harmonic transition-state theory on RPBE//rev-vdW-DF2 predicts that NH3* + O* → NH2* + OH* on Ru(10-15) has a lg(kf/s⁻¹) at 200 °C, site-normalised, unit coverages of 4.1, a lg(kf/s⁻¹) at 300 °C, site-normalised, unit coverages of 5.5, a lg(kf/s⁻¹) at 400 °C, site-normalised, unit coverages of 6.5 and a common logarithm of the rate constant of the back reaction in s⁻¹ per site, at 300 °C and unit coverages of 4.2. harmonic transition-state theory on RPBE//rev-vdW-DF2 predicts that Mo(NH2)F6_ads + H_ads → Mo(NH2)F5_ads + HF_ads on Mo2N(001) (β phase, Mo/N-terminated) (remark: only an estimate, as no saddle converged) has a lg(kf/s⁻¹) at 200 °C, site-normalised, unit coverages of -8.9, a lg(kf/s⁻¹) at 300 °C, site-normalised, unit coverages of -5.0, a lg(kf/s⁻¹) at 400 °C, site-normalised, unit coverages of -2.4 and a common logarithm of the rate constant of the back reaction in s⁻¹ per site, at 300 °C and unit coverages of -1.9. harmonic transition-state theory on r2SCAN+rVV10//rev-vdW-DF2 gives the splitting of Ta(CH3)2* into Ta(CH3)* and CH3* on the Al3Ta(110) surface with aluminum as the outermost layer (remark: the same calculation in rev-vdW-DF2 missed its lab check on barriers; the saddle has no imaginary mode on a rigid slab) a log₁₀ of the forward rate constant kf (s⁻¹) at 200 °C of 3.4, a log₁₀ of the forward rate constant kf (s⁻¹) at 300 °C of 5.0, a log₁₀ of the forward rate constant kf (s⁻¹) at 400 °C of 6.1 and a common logarithm of the rate constant of the back reaction in s⁻¹ per site, at 300 °C and unit coverages of 10.2. harmonic transition-state theory on RPBE//rev-vdW-DF2 predicts that the elementary step CHC(CH)N* + * → CHCCH* + N* on Mo(111) has a log₁₀ of the forward rate constant kf (s⁻¹) at 200 °C of 6.6, a log₁₀ of the forward rate constant kf (s⁻¹) at 300 °C of 7.8, a log₁₀ of the forward rate constant kf (s⁻¹) at 400 °C of 8.7 and a common logarithm of the rate constant of the back reaction in s⁻¹ per site, at 300 °C and unit coverages of 1.7. harmonic transition-state theory on optB88-vdW//rev-vdW-DF2 gives the reaction CH3N(C)CHCN(CH)CH3* → CH3N(C)CHCN(C)CH3* + H* on Co(0001) (remark: the same calculation in rev-vdW-DF2 missed its lab check on barriers) a log₁₀ of the forward rate constant kf (s⁻¹) at 200 °C of 11.2, a log₁₀ of the forward rate constant kf (s⁻¹) at 300 °C of 11.6, a log₁₀ of the forward rate constant kf (s⁻¹) at 400 °C of 11.9 and a common logarithm of the rate constant of the back reaction in s⁻¹ per site, at 300 °C and unit coverages of 8.2. harmonic transition-state theory on r2SCAN+rVV10//rev-vdW-DF2 predicts that the elementary step CHCHCHCHCHO* + * → CHCHCHCHCO* + H* on Rh(111) (remark: the same calculation in rev-vdW-DF2 missed its lab check on barriers; the slab's lower magnetic state isn't used) has a log₁₀ of the forward rate constant kf (s⁻¹) at 200 °C of 10.8, a log₁₀ of the forward rate constant kf (s⁻¹) at 300 °C of 11.2, a log₁₀ of the forward rate constant kf (s⁻¹) at 400 °C of 11.5 and a common logarithm of the rate constant of the back reaction in s⁻¹ per site, at 300 °C and unit coverages of 6.0. harmonic transition-state theory on RPBE//rev-vdW-DF2 predicts that the reaction C2H4* → 2 CH2* on Sc/Si-terminated ScSi(010) (axes c < a < b) (remark: the program warned about an electronic state) has a log₁₀ of the forward rate constant kf (s⁻¹) at 200 °C of -8.0, a log₁₀ of the forward rate constant kf (s⁻¹) at 300 °C of -4.3, a log₁₀ of the forward rate constant kf (s⁻¹) at 400 °C of -1.7, a common logarithm of the rate constant of the back reaction in s⁻¹ per site, at 300 °C and unit coverages of 3.1 and a log10 of the reaction probability per gas-surface collision at 300 °C of -17.4. harmonic transition-state theory on rev-vdW-DF2 gives the reaction Al(acac)* → Al* + acac* on Al-terminated RuAl(100) (acac: acetylacetonate) (remark: this method missed its lab check on barriers) a log₁₀ of the forward rate constant kf (s⁻¹) at 200 °C of 0.6, a log₁₀ of the forward rate constant kf (s⁻¹) at 300 °C of 3.0, a log₁₀ of the forward rate constant kf (s⁻¹) at 400 °C of 4.8 and a common logarithm of the rate constant of the back reaction in s⁻¹ per site, at 300 °C and unit coverages of 11.4. harmonic transition-state theory on r2SCAN+rVV10//rev-vdW-DF2 predicts that the reaction Ti(NH)Cl* → Ti(NH)* + Cl* on N/Ti-terminated TiN(100) (remark: the same calculation in rev-vdW-DF2 missed its lab check on barriers) has a log₁₀ of the forward rate constant kf (s⁻¹) at 200 °C of -3.6, a log₁₀ of the forward rate constant kf (s⁻¹) at 300 °C of -0.7, a log₁₀ of the forward rate constant kf (s⁻¹) at 400 °C of 1.3 and a common logarithm of the rate constant of the back reaction in s⁻¹ per site, at 300 °C and unit coverages of 11.8. harmonic transition-state theory on r2SCAN+rVV10//rev-vdW-DF2 gives the reaction SiH2I* → SiH2* + I* on Si-terminated hexagonal MoSi2(10-11) (remark: the same calculation in rev-vdW-DF2 missed its lab check on barriers; the surface itself rearranges) a log₁₀ of the forward rate constant kf (s⁻¹) at 200 °C of 10.5, a log₁₀ of the forward rate constant kf (s⁻¹) at 300 °C of 10.8, a log₁₀ of the forward rate constant kf (s⁻¹) at 400 °C of 11.1 and a common logarithm of the rate constant of the back reaction in s⁻¹ per site, at 300 °C and unit coverages of 5.2. harmonic transition-state theory on RPBE//rev-vdW-DF2 gives the reaction Al(dmap)Cl* → AlCl* + dmap* on Al/Ni-terminated NiAl(110) (dmap: 1-dimethylamino-2-propoxide) (remark: DFT didn't follow the whole path) a log₁₀ of the forward rate constant kf (s⁻¹) at 200 °C of -1.6, a log₁₀ of the forward rate constant kf (s⁻¹) at 300 °C of 1.0, a log₁₀ of the forward rate constant kf (s⁻¹) at 400 °C of 2.8 and a common logarithm of the rate constant of the back reaction in s⁻¹ per site, at 300 °C and unit coverages of 10.3. harmonic transition-state theory on rev-vdW-DF2 predicts that the reaction SiH3* → SiH2* + H* on Ru/Si-terminated CsCl-type RuSi(110) (remark: this method missed its lab check on barriers) has a log₁₀ of the forward rate constant kf (s⁻¹) at 200 °C of 7.8, a log₁₀ of the forward rate constant kf (s⁻¹) at 300 °C of 8.8, a log₁₀ of the forward rate constant kf (s⁻¹) at 400 °C of 9.6 and a common logarithm of the rate constant of the back reaction in s⁻¹ per site, at 300 °C and unit coverages of 10.7.